First-principles data

## clean (110) surface of tungsten, reaction [C4H7O]* + Mo(NtBu)2(NMe2)2 → NMe2* + [C4H7O]Mo(NtBu)2(NMe2)* (Mo(NtBu)2(NMe2)2 = bis(tert-butylimido)bis(dimethylamido)molybdenum) at a full inhibitor layer of butanal (bound by butanal → C4H7O* + ½ H2; 4.0 per nm²), less one molecule per cell,, 1.48 nm² surface unit cell, gas-phase pressure of 10 Pa
transition-state theory on rev-vdW-DF2//r2SCAN+rVV10 results
remark: not checked against measurements; an unconfirmed saddle; its electronic state is in doubt; the product can fall back, so it assumes a further step that takes 1 s; with estimated vibrations
base-10 logarithm of the per-site net rate in s⁻¹ at 150 °C, assuming no competing reactions: -20.6
base-10 logarithm of the per-site net rate in s⁻¹ at 250 °C, assuming no competing reactions: -18.4
base-10 logarithm of the per-site net rate in s⁻¹ at 350 °C, assuming no competing reactions: -18.4

## amorphous Si₃N₄ film surface with NH₂ and NH site densities of 4.3 and 4.3 nm⁻², respectively, reaction N-H* + MoCl5 → N-MoCl4* + HCl at a full inhibitor layer of trichloro(propyl)silane (bound by Si(nPr)Cl3 + H* → SiC3H7Cl2* + HCl; 2.6 per nm²), 1.16 nm² surface unit cell, gas-phase pressure of 10 Pa
transition-state theory on rev-vdW-DF2//r2SCAN+rVV10 results
remark: not checked against measurements; from a constrained structure, not a true saddle; its edge-sharing tetrahedra may be unusually reactive; one patch of a glass that a learned potential made; the slab has a lower form; with estimated vibrations
base-10 logarithm of the per-site net rate in s⁻¹ at 250 °C, assuming no competing reactions: -14.6
base-10 logarithm of the per-site net rate in s⁻¹ at 400 °C, assuming no competing reactions: -11.8
base-10 logarithm of the per-site net rate in s⁻¹ at 550 °C, assuming no competing reactions: -10.0

## methylated amorphous SiO2 (a model of SiOCH), with 2.8 Si-CH3 and 1.4 OH per nm², carrying the product of O-H* + Ru(EtCp)2 → O-Ru(EtCp)* + EtCpH, reaction Ru(EtCp)* + H2 → RuH* + EtCpH, 1.45 nm² cell, gas at 10 Pa
transition-state theory on rev-vdW-DF2//r2SCAN+rVV10 results
remark: not checked against measurements; a lower path may exist; a spin crossing wasn't calculated; one patch of a glass that a learned potential made; the precursor's own reaction is doubtful; the product can fall back, so it assumes a further step that takes 1 s; the slab may have a lower form
base-10 logarithm of the per-site net rate in s⁻¹ at 150 °C, assuming no competing reactions: -26.9
base-10 logarithm of the per-site net rate in s⁻¹ at 250 °C, assuming no competing reactions: -23.7
base-10 logarithm of the per-site net rate in s⁻¹ at 350 °C, assuming no competing reactions: -19.4
base-10 logarithm of the per-site net rate in s⁻¹ at 450 °C, assuming no competing reactions: -15.5

## clean (111) surface of copper, reaction ethanedithiol → HS* + C2H4* + HS* (in which further bonds part too; ethanedithiol = 1,2-ethanedithiol), 0.88 nm² surface unit cell, gas-phase pressure of 10 Pa
transition-state theory on r2SCAN+rVV10 results
remark: this method missed its lab check on sticking probabilities; other bonds change too; with estimated vibrations
base-10 logarithm of the per-site net rate in s⁻¹ at 150 °C, assuming no competing reactions: 4.4
base-10 logarithm of the per-site net rate in s⁻¹ at 250 °C, assuming no competing reactions: 4.4
base-10 logarithm of the per-site net rate in s⁻¹ at 350 °C, assuming no competing reactions: 4.3
base-10 logarithm of the per-site net rate in s⁻¹ at 450 °C, assuming no competing reactions: 3.8

## amorphous HfO2 with 6.7 OH per nm², reaction [C4H9S]* + Hf(OtBu)4 → OtBu* + [C4H9S]Hf(OtBu)3 (Hf(OtBu)4 = tetrakis(tert-butoxo)hafnium) at a full inhibitor layer of butanethiol (bound by BuSH + OH* → C4H9S* + H2O; 3.3 per nm²), 1.19 nm² cell, gas at 10 Pa
transition-state theory on rev-vdW-DF2//r2SCAN+rVV10 results
remark: not checked against measurements; crowded by its periodic images; from a constrained structure, not a true saddle; one patch of a glass that a learned potential made; the separated products may be too high; with estimated vibrations
base-10 logarithm of the per-site net rate in s⁻¹ at 150 °C, assuming no competing reactions: -22.4
base-10 logarithm of the per-site net rate in s⁻¹ at 250 °C, assuming no competing reactions: -19.6
base-10 logarithm of the per-site net rate in s⁻¹ at 350 °C, assuming no competing reactions: -17.6

## clean (110) surface of molybdenum, reaction Mo(NtBu)2(NMe2)2 → Mo(NtBu)(NMe2)2* + NtBu* (Mo(NtBu)2(NMe2)2 = bis(tert-butylimido)bis(dimethylamido)molybdenum) at a full inhibitor layer of ethanol (bound by EtOH → C2H5O* + ½ H2; 5.9 per nm²), less one molecule per cell,, 1.54 nm² surface unit cell, gas-phase pressure of 10 Pa
transition-state theory on r2SCAN+rVV10 results
remark: not checked against measurements; a higher saddle may lie on the way; a lower path may exist; a product has no bond to the surface, and might desorb; from a constrained structure, not a true saddle; the product can fall back, so it assumes a further step that takes 1 s; the reference layer relaxed to a lower form; with estimated vibrations
base-10 logarithm of the per-site net rate in s⁻¹ at 150 °C, assuming no competing reactions: -50.5
base-10 logarithm of the per-site net rate in s⁻¹ at 250 °C, assuming no competing reactions: -44.6
base-10 logarithm of the per-site net rate in s⁻¹ at 350 °C, assuming no competing reactions: -40.5

## bare Ru(0001), reaction RuO4 → RuO3* + O* at a full inhibitor layer of hexafluoroacetylacetone (enol) (bound by Hhfac → C5HO2F6* + ½ H2; 2.5 per nm²), 1.57 nm² cell, gas at 10 Pa
transition-state theory on rev-vdW-DF2//r2SCAN+rVV10 results
remark: not checked against measurements; from a constrained structure, not a true saddle; its electronic state is in doubt; other bonds change too; the rate leaves out the wait in a deeper state, so may be far too fast; the top may be a constrained point on the way into the layer; with estimated vibrations
base-10 logarithm of the per-site net rate in s⁻¹ at 150 °C, assuming no competing reactions: -5.2
base-10 logarithm of the per-site net rate in s⁻¹ at 250 °C, assuming no competing reactions: -4.1
base-10 logarithm of the per-site net rate in s⁻¹ at 350 °C, assuming no competing reactions: -3.3

## m-ZrO₂(-111) hydroxylated with 4.5 bridging OH nm⁻², reaction MoCl5 → MoCl4* + Cl*, 1.33 nm² surface unit cell, gas-phase pressure of 10 Pa
transition-state theory on optB88-vdW//r2SCAN+rVV10 results
remark: r2SCAN+rVV10 missed its lab check on sticking probabilities; an unconfirmed saddle; includes a rearrangement of the surface; other bonds change too; the product can fall back, so it assumes a further step that takes 1 s; the saddle may be that of another motion; with estimated vibrations
base-10 logarithm of the per-site net rate in s⁻¹ at 150 °C, assuming no competing reactions: 3.6
base-10 logarithm of the per-site net rate in s⁻¹ at 250 °C, assuming no competing reactions: 2.9
base-10 logarithm of the per-site net rate in s⁻¹ at 350 °C, assuming no competing reactions: 2.5
base-10 logarithm of the per-site net rate in s⁻¹ at 450 °C, assuming no competing reactions: 2.1

## amorphous Al2O3 with 7.2 OH per nm², reaction O-[C3H9Si]* + MoCp2H2 → O-MoH(C5H5)2* + [C3H9Si]H (MoCp2H2 = bis(cyclopentadienyl)dihydridomolybdenum) at a full inhibitor layer of (dimethylamino)trimethylsilane (bound by SiMe3(NMe2) + H* → SiC3H9* + C2H7N; 2.7 per nm²), less one molecule per cell,, 1.11 nm² cell, gas at 10 Pa
transition-state theory on optB88-vdW//r2SCAN+rVV10 results
remark: not checked against measurements; from a constrained structure, not a true saddle; one patch of a glass that a learned potential made; the slab has a lower form; with estimated vibrations
base-10 logarithm of the per-site net rate in s⁻¹ at 150 °C, assuming no competing reactions: -26.4
base-10 logarithm of the per-site net rate in s⁻¹ at 250 °C, assuming no competing reactions: -21.5
base-10 logarithm of the per-site net rate in s⁻¹ at 350 °C, assuming no competing reactions: -18.2

## amorphous Ta₂O₅ with 4.7 OH/nm², reaction O-H* + MoCl5 → O-MoCl4* + HCl at a full inhibitor layer of acetic acid (bound by AcOH + OH* → C2H3O2* + H2O; 3.9 per nm²), less one molecule per cell,, 1.27 nm² surface unit cell, gas-phase pressure of 10 Pa
transition-state theory on HSE06-D3(BJ)//r2SCAN+rVV10 results
remark: not checked against measurements; one patch of a glass that a learned potential made; the slab has a lower form; with estimated vibrations
base-10 logarithm of the per-site net rate in s⁻¹ at 250 °C, assuming no competing reactions: 3.8
base-10 logarithm of the per-site net rate in s⁻¹ at 400 °C, assuming no competing reactions: 4.1
base-10 logarithm of the per-site net rate in s⁻¹ at 550 °C, assuming no competing reactions: 4.0

## bare cubic TaN(100), distorted, reaction MoO2Cl2 → MoO2Cl* + Cl*, 1.54 nm² surface unit cell, gas-phase pressure of 10 Pa
transition-state theory on r2SCAN+rVV10 results
remark: this method missed its lab check on sticking probabilities; a higher saddle may lie on the way; a structure isn't fully relaxed; the ideal slab's distortion is peculiar to this cell; the product can fall back, so it assumes a further step that takes 1 s; the product is barely a minimum; the saddle may be that of another motion
base-10 logarithm of the per-site net rate in s⁻¹ at 150 °C, assuming no competing reactions: -9.2
base-10 logarithm of the per-site net rate in s⁻¹ at 250 °C, assuming no competing reactions: -7.4
base-10 logarithm of the per-site net rate in s⁻¹ at 350 °C, assuming no competing reactions: -6.1
base-10 logarithm of the per-site net rate in s⁻¹ at 450 °C, assuming no competing reactions: -5.2

## OH-covered Cu₂O(100) (5.6 bridging OH per nm²), a model for native Cu oxide, reaction Ru(chd)(CO)3 → Ru(chd)(CO)2* + CO (Ru(chd)(CO)3 = tricarbonyl(1,3-cyclohexadiene)ruthenium), 1.43 nm² surface unit cell, gas-phase pressure of 10 Pa
transition-state theory on r2SCAN+rVV10 results
remark: this method missed its lab check on sticking probabilities
base-10 logarithm of the per-site net rate in s⁻¹ at 150 °C, assuming no competing reactions: -6.6
base-10 logarithm of the per-site net rate in s⁻¹ at 250 °C, assuming no competing reactions: -5.2
base-10 logarithm of the per-site net rate in s⁻¹ at 350 °C, assuming no competing reactions: -4.4
base-10 logarithm of the per-site net rate in s⁻¹ at 450 °C, assuming no competing reactions: -3.9

## clean (100)-oriented TiN surface, reaction TiCl4 → TiCl3* + Cl* at a full inhibitor layer of bis(dimethylamino)dimethylsilane (bound by SiMe2(NMe2)2 → SiC4H12N* + C2H6N*; 1.1 per nm²), 1.78 nm² surface unit cell, gas-phase pressure of 10 Pa
transition-state theory on r2SCAN+rVV10 results
remark: not checked against measurements; the product can fall back, so it assumes a further step that takes 1 s; with estimated vibrations
base-10 logarithm of the per-site net rate in s⁻¹ at 150 °C, assuming no competing reactions: 2.5
base-10 logarithm of the per-site net rate in s⁻¹ at 250 °C, assuming no competing reactions: 2.2
base-10 logarithm of the per-site net rate in s⁻¹ at 350 °C, assuming no competing reactions: 2.0

## amorphous TiO2 with 4.1 OH per nm², reaction [C6H5N]H* + Hf(NMe2)4 → [C6H5N]Hf(NMe2)3* + HNMe2 (Hf(NMe2)4 = tetrakis(dimethylamido)hafnium) at a full inhibitor layer of aniline (bound by aniline + OH* → C6H6N* + H2O; 2.7 per nm²), less one molecule per cell,, 1.46 nm² cell, gas at 10 Pa
transition-state theory on rev-vdW-DF2//r2SCAN+rVV10 results
remark: not checked against measurements; one patch of a glass that a learned potential made; with estimated vibrations
base-10 logarithm of the per-site net rate in s⁻¹ at 150 °C, assuming no competing reactions: -4.9
base-10 logarithm of the per-site net rate in s⁻¹ at 250 °C, assuming no competing reactions: -2.5
base-10 logarithm of the per-site net rate in s⁻¹ at 350 °C, assuming no competing reactions: -3.0